compound, symmetry, system, functional, remark, enthalpy of formation [eV/atom], observed
CuSn2Sb3, Cc, -, PET-OMat-S (machine-learned potential), -, 0.03, -
La2Zn5Al3, P-4m2, -, r2SCAN+SOC, -, -0.42, -
AcCuTeO6, #149, -, DFT (PBEsol), -, -1.71, -
Pt2HgSn4, R-3m, -, DFT (PBEsol), -, -0.40, -
CuAl3As2Se2, #115, -, SCAN+rVV10, -, -0.64, -
C8H18N2Te4, #12, -, HSE06+D3(BJ), doubtful: it includes the strain energy of another functional's geometry, 0.02, -
NbVB6, #8, -, SOGGA, -, -0.51, -
Mo4Mn5CrCo2, #12, -, PET-OMat-S (machine-learned potential), -, -0.07, -
TiZrPtS6, P3m1, -, PET-OMat-S (machine-learned potential), doubtful: it includes the strain energy of another functional's geometry, -1.05, -
IrIn2, #225, -, MACE-MPA-0 (machine-learned potential), -, -0.15, -
HfZrSeS5, #6, -, r2SCAN+rVV10, doubtful: it includes the strain energy of another functional's geometry, -1.46, -
CsCN, Pmmn, -, vdW-DF3-opt1, -, -0.36, CsCN (Pm-3m): formation enthalpy = -27 kcal/mol (298 K)
Ta2SnS6, #1, P1 order, rVV10, -, -0.90, -
V2MoTe6, #12, -, hybrid DFT (HSE06), doubtful: it includes the strain energy of another functional's geometry, -0.36, -
CaTaNbRu3, I4/mmm, -, SCAN+rVV10, doubtful: it includes the strain energy of another functional's geometry, -0.32, -
MoAu8, #139, -, hybrid DFT (HSE06), doubtful: it includes the strain energy of another functional's geometry, 0.18, -